Experimentally, SrPd2Sb2 (I4/mmm) has a = 4.588, c = 10.737 Å (high-temperature form, ThCr2Si2 type). r²SCAN gives ThCr2Si2-type SrPd₂Sb₂ (space group #139) a ρ of 7.587 g/cm^3, a mean nearest-neighbor separation of 2.850 angstrom, a unit-cell edge length a of 4.649 angstrom, a c of 11.02 angstrom and an avg. NN distance at the Sb site (5 neighbors) of 2.712 angstrom.